## amorphous SiO2 surface bearing 4.1 OH groups per nm², reaction O-H* + Si2Cl6 → O-Si(SiCl3)Cl2* + HCl (first ligand exchange; SiCl3 = trichlorosilyl), 1.45 nm² cell
transition-state theory on ωB97M-V//r2SCAN+rVV10 results
remark: r2SCAN+rVV10 missed its lab check on barriers; one patch of a glass that a learned potential made
lg(r/s⁻¹) per free surface site, gas → TS, 1 Torr, 100 °C: -1.6
lg(r/s⁻¹) per free surface site, gas → TS, 1 Torr, 200 °C: -1.4
lg(r/s⁻¹) per free surface site, gas → TS, 1 Torr, 300 °C: -1.3
lg(r/s⁻¹) per free surface site, gas → TS, 1 Torr, 400 °C: -1.2
common logarithm of the rate constant in s⁻¹ for the adsorbed reactant to cross the barrier at 100 °C: 0.2
common logarithm of the rate constant in s⁻¹ for the adsorbed reactant to cross the barrier at 200 °C: 2.6

## Si(001) surface with a 2×1 surface unit cell and H termination, reaction Si2H6(g) + H* → SiH3* + SiH4(g) (exchange with a surface group; the molecule's Si atom gives one of its own H atoms to the leaving group, and takes the surface's) at a surface Ge atom next to Si, 2.36 nm² cell
transition-state theory on r2SCAN+rVV10 results
remark: not checked against measurements; a higher saddle may lie on the way
lg(r/s⁻¹) per free surface site, gas → TS, 1 Torr, 400 °C: -9.0
lg(r/s⁻¹) per free surface site, gas → TS, 1 Torr, 600 °C: -6.2
lg(r/s⁻¹) per free surface site, gas → TS, 1 Torr, 800 °C: -4.4
lg(r/s⁻¹) per free surface site, gas → TS, 1 Torr, 1000 °C: -3.1
common logarithm of the rate constant in s⁻¹ for the adsorbed reactant to cross the barrier at 400 °C: -0.7
common logarithm of the rate constant in s⁻¹ for the adsorbed reactant to cross the barrier at 600 °C: 2.5